SevenNet-0 (machine-learned potential) run on VPt3 (space group P63/mmc, No. 194) finished: elastic Debye temperature θD = 245.2 K
DFT (PBEsol) run on Mg3Al2O6 (space group R3m) finished: elastic Debye temperature θD = 629.0 K
HSE06 hybrid DFT run on SbNO (space group Cc) finished: elastic Debye temperature θD = 215.6 K
r2SCAN meta-GGA run on Cd3AsCl3 (space group Pm) finished: elastic Debye temperature θD = 133.3 K
DFT-LDA run on B2 plutonium monotelluride finished: elastic Debye temperature θD = 206.4 K
DFT (PBEsol) run on LuGe3 (space group Cmcm, No. 63), on the lattice of TiGe3 finished: elastic Debye temperature θD = 367.2 K
DFT (PBEsol) run on Y4SiPTe2 (space group Imma) finished: elastic Debye temperature θD = 324.9 K
r2SCAN meta-GGA run on SrHOI (space group C2/m) finished: elastic Debye temperature θD = 173.3 K
DFT (PBEsol) run on ZrBi2Sb (space group Cmc21, No. 36) finished: elastic Debye temperature θD = 223.7 K
r2SCAN meta-GGA run on BeZn6Se7 (space group R3m) finished: elastic Debye temperature θD = 294.4 K
DFT (PBEsol) run on Mg2Cd2ZnSe5 (space group Imm2, No. 44) finished: elastic Debye temperature θD = 214.6 K
DFT (PBEsol) run on manganese telluride (space group F-43m, No. 216) (remark: not the ground state) finished: elastic Debye temperature θD = 152.9 K [experimental value: MnTe (hexagonal, P63/mmc): Debye temperature 160 K]
DFT (PBEsol) run on Pt6Zn3Al2Ga (space group Cmmm) finished: elastic Debye temperature θD = 310.8 K
r2SCAN meta-GGA run on WMo2Ni (space group P4/mmm) finished: elastic Debye temperature θD = 345.5 K
r2SCAN meta-GGA run on Li2Lu2Pd2SnSi (space group R3m, No. 160), on the lattice of Li2Lu2Pd2SiGe finished: elastic Debye temperature θD = 335.2 K
r2SCAN meta-GGA run on Ag2ZnSiTe4 (space group I-4, No. 82) finished: elastic Debye temperature θD = 190.7 K
r2SCAN meta-GGA run on Hf2CrMn (space group Fm-3m, No. 225) finished: elastic Debye temperature θD = 311.8 K
SevenNet-l3i5 (machine-learned potential) run on MnAu7 (space group I4/mmm, No. 139) finished: elastic Debye temperature θD = 109.4 K
DFT (PBEsol) run on CuAg4 (space group Immm) finished: elastic Debye temperature θD = 226.8 K
r2SCAN meta-GGA run on TiZnGa2 (space group P4/mmm, No. 123) finished: elastic Debye temperature θD = 439.6 K
r2SCAN meta-GGA run on Ga2TaPO8 (space group Cmmm, No. 65), at 6 GPa finished: elastic Debye temperature θD = 682.0 K
HSE06 hybrid DFT run on Sn3HfO8 (space group C222, No. 21) finished: elastic Debye temperature θD = 399.6 K
BEEF-vdW run on Hf2WPt (space group P4/mmm) finished: elastic Debye temperature θD = 257.2 K
DFT (PBEsol) run on Eu3Bi2 (space group R-3c) finished: elastic Debye temperature θD = 78.50 K